| Crystal | Symmetry | Method | Plutonium site moment [Bohr magnetons] |
|---|---|---|---|
| Cs₂F₁₂Ni₃Pu | C2/m | r²SCAN+U | 3.52 |